Computed values

With PBEsol Born-Oppenheimer dynamics with relativistic knock-on kinematics, we obtain for ballistically displaced Hg in InP subjected to −2.5% strain an incident-electron energy threshold for knock-on damage of 387 keV.

Calculations on ballistically displaced Tl in GaAs subjected to −2% strain with PBEsol Born-Oppenheimer dynamics with relativistic knock-on kinematics yield an incident-electron energy threshold for knock-on damage of 533 keV.

Calculations on Tl knocked out of GaSb at −1.2% strain with PBEsol Born-Oppenheimer dynamics with relativistic knock-on kinematics yield an incident-electron energy threshold for knock-on damage of 473 keV.

With VASP (LDA), we obtain for ballistically displaced Tl in AlAs subjected to +0.5% strain an incident-electron energy threshold for knock-on damage of 657 keV, a Frenkel-pair formation energy EFP of 5.76 eV, a return barrier of 0.180 eV and a volume change due to lattice relaxation around the pair of -3.03 Å³.